Computed values

fergusonite LuNbO4 [#15] by HSE06+BSE (remark: doubtful) => ground-state direct-exciton binding energy 0.833 eV, lowest bright exciton energy 4.976 eV, RI at 589 nm (incl. excitons) 2.240